According to DD-r2SCAN, interstitial N in 4H-SiC [P63mc] (in its lowest form at each charge) (remark: not checked against measurements) has an Ω$_{rel}$ at q = 0 of 11.3 Å³, a formation energy sensitivity to equibiaxial tensile strain in the (001) plane for the defect with charge 0, ∂E$_{form}$/∂ε of -338 meV/%, a lowest slope of formation energy vs. tensile strain among defect orientations, uniaxial stress along [100], charge 0 of -191 meV/% and a strain sensitivity of the defect formation energy under [100] uniaxial tensile stress, signed maximum over orientations (q = 0) of -22 meV/%. According to DD-r2SCAN, Si replacing Hf in polar orthorhombic HfO$_{2}$ [Pca2$_{1}$] (most stable geometry for each charge state) (remark: not checked against measurements) has an Ω$_{rel}$ for q = +1 with E$_{F}$ at the valence-band maximum of -2.4 Å³ and a relaxation volume ΔV$_{rel}$ of the +1 charge state, Fermi energy at the conduction band edge of -0.6 Å³. At the DFT-r2SCAN level, In on Si's site next to interstitial Si in diamond cubic Si [Fd-3m] (in its lowest form at each charge) shows an Ω$_{rel}$ for q = +1 with E$_{F}$ at the valence-band maximum of 20.8 Å³, a relaxation volume ΔV$_{rel}$ of the +1 charge state, Fermi energy at the conduction band edge of 17.9 Å³, a dE_f/dε_∥ ((001) biaxial strain, tension positive, charge state +1, E$_{F}$ = E$_{VBM}$) of -159 meV/%, a strain derivative of the defect formation energy for uniaxial stress along [110] (tensile strain positive), charge state +1, E$_{F}$ at the VBM, minimum over defect orientations of -108 meV/% and a maximum strain derivative of the defect formation energy over orientations, uniaxial tension along [110], charge state +1, Fermi level at the VBM of -41 meV/%. At the DD-r2SCAN level, a H interstitial adjacent to Si replacing Ga in hexagonal GaN (most stable geometry for each charge state) (remark: not checked against measurements) shows an Ω$_{rel}$ at q = 0 of -2.6 Å³, a formation energy sensitivity to equibiaxial tensile strain in the (001) plane for the defect with charge 0, ∂E$_{form}$/∂ε of 85 meV/%, a lowest slope of formation energy vs. tensile strain among defect orientations, uniaxial stress along [100], charge 0 of 10 meV/% and a strain sensitivity of the defect formation energy under [100] uniaxial tensile stress, signed maximum over orientations (q = 0) of 38 meV/%.